Within PBEsol, a (110)-oriented surface of ScHfIrPd (#216) (film thickness 6.9 Å) is found to have a surface formation energy of 1.61 J m-2.